Computed values

Compound & Space group & System & Functional & Remark & ΔE$_{sub}$ [eV] \\
\hline
tetragonal YPd$_{9}$In$_{2}$ & P4/mmm & Ag$_\text{Pd}$ (site 4 of 4), 1-in-18 replacement & LDA & doubtful: it includes the strain energy of another functional's geometry & 0.20 \\
rhombohedral SrIrZnSn & R3m & In$_\text{Sn}$, 1-in-8 replacement & PBEsol & - & 0.46 \\
monoclinic PtNiCu$_{3}$ & C2 & Pd$_\text{Ni}$, 1-in-7 replacement & PET-OMat-S (machine-learned potential) & - & -0.35 \\
monoclinic SnSi$_{5}$C$_{6}$ & Cm & Ge$_\text{Si}$ (site 2 of 5), 1-in-15 replacement & PBEsol & - & 1.08 \\
orthorhombic TiTaPtAl$_{3}$ & Amm2 & Ni$_\text{Pt}$, 1-in-6 replacement & r2SCAN & - & 1.25 \\
TaIrZn2 & F-43m & Ni substituting for Zn (next to 4 Ir and 4 Zn), 1 in 16 & r2SCAN+rVV10 & - & 0.98 \\
CdI2-type titanium(IV) telluride & - & Sn$_\text{Te}$, 1-in-18 replacement & r2SCAN & doubtful: it includes the strain energy of another functional's geometry & 1.99 \\
orthorhombic In$_{2}$SnTeO$_{8}$ & Cmmm & Sb$_\text{Sn}$, 1-in-4 replacement & PBEsol & - & 0.79 \\
cubic LiI (lithium iodide) & Fm-3m & S$_\text{I}$, 1-in-27 replacement & r2SCAN & - & 2.09 \\
tetragonal Co$_{2}$B (dicobalt boride) & I4/mcm & Ag$_\text{Co}$, 1-in-16 replacement & r2SCAN & - & 2.66 \\
tetragonal BeZn$_{3}$Te$_{4}$ & I-42m & As$_\text{Te}$, 1-in-16 replacement & MACE-MPA-0 (machine-learned potential) & - & 0.96 \\
rock-salt zirconium(IV) carbide & - & Rh$_\text{Zr}$, 1-in-16 replacement & MACE-MPA-0 (machine-learned potential) & - & 4.47 \\
Ruddlesden–Popper Sr$_{3}$Ti$_{2}$O$_{7}$ & I4/mmm & Mn$_\text{Ti}$, 1-in-8 replacement & HSE06 & doubtful: it includes the strain energy of another functional's geometry & 4.81 \\
rhombohedral Mg$_{2}$Hf$_{2}$Pt$_{3}$ & R3m & Cd$_\text{Mg}$ (13-fold site), 1-in-8 replacement & PBEsol & - & 0.73 \\
TiMo5IrAg & Pmm2 & Pb substituting for Ag, 1 in 4 & HSE06 & - & -0.12 \\
tetragonal Cu$_{2}$PS$_{4}$ & I-42m & Se$_\text{P}$, 1-in-8 replacement & LDA & doubtful: it includes the strain energy of another functional's geometry & 2.33 \\
trigonal Pt$_{2}$Al$_{3}$ & P-3m1 & Sc$_\text{Pt}$, 1-in-18 replacement & HSE06 & doubtful: it includes the strain energy of another functional's geometry & 3.97 \\
monoclinic Y$_{7}$Ga$_{3}$N$_{2}$ & P2/m & Sn$_\text{Ga}$ (16-fold site), 1-in-6 replacement & PET-MAD-S 1.6 (machine-learned potential) & - & -0.81 \\
monoclinic K$_{2}$Cu$_{2}$GeS$_{4}$ & P2/c & Cs$_\text{K}$ (site 2 of 2), 1-in-8 replacement & vdW-DF2 & doubtful: it includes the strain energy of another functional's geometry & 0.06 \\
triclinic Zr$_{4}$N$_{3}$ & P-1 & O$_\text{N}$ (site 1 of 2), 1-in-12 replacement & SevenNet-l3i5 (machine-learned potential) & - & -1.38 \\
trigonal PdTe$_{2}$ (palladium ditelluride) & P-3m1 & Au$_\text{Pd}$, 1-in-9 replacement & HSE06 & - & 1.22 \\
SrCu2O2 & I41/amd & Pt substituting for Cu, 1 in 12 & HSE06 & - & 1.20 \\
trigonal Hf$_{3}$S$_{3}$Se$_{2}$Te & P3m1 & Br$_\text{Te}$, 1-in-4 replacement & LDA & doubtful: it includes the strain energy of another functional's geometry & -1.36 \\
rhombohedral Mo$_{3}$S$_{4}$ & R-3 & C$_\text{S}$ (4-fold site), 1-in-16 replacement & LDA & doubtful: it includes the strain energy of another functional's geometry & 3.71 \\